crystal, symmetry, method, bulk modulus [GPa]
SnPb2MgSeS3, "Pm, #6", MACE-MPA-0 (machine-learned potential), 41